First-principles data

Within GGA-PBEsol, TiP2 (space group #62) is found to have an energy of formation of -0.96 eV per atom.

Within r²SCAN, PtMgBa (space group #62) is found to have an energy of formation of -0.73 eV per atom.

In experiments on AgBr (Fm-3m), the formation enthalpy is -99.2 kJ/mol, or -0.514 eV/atom (298 K). AgBr (space group #156) was studied in HSE, where its energy of formation equals -0.49 eV per atom.

Within r²SCAN, Sr3SiO5 (space group #140) is found to have an energy of formation of -3.21 eV per atom.

Within r2SCAN+rVV10, Ag2MgO4 (space group P2/m) is found to have an energy of formation of -0.78 eV per atom.

Within r2SCAN+rVV10, MnAgF6 (space group #2) is found to have an energy of formation of -2.19 eV per atom.

InZn2NaSe4 (space group #166) was studied in r2SCAN+rVV10, where its energy of formation equals -0.89 eV per atom.

Within r²SCAN, Ni4TeS7 (space group R3) is found to have an energy of formation of -0.34 eV per atom.

Co5Al4Si2 (space group Immm) was studied in r²SCAN, where its energy of formation equals -0.47 eV per atom.

Within r2SCAN+rVV10, InAgS2 (space group #156) is found to have an energy of formation of -0.55 eV per atom.

Within r²SCAN, IrNaAsO6 (space group #149) is found to have an energy of formation of -1.17 eV per atom.

W7TaH (space group #25) was studied in r²SCAN, where its energy of formation equals 0.00 eV per atom.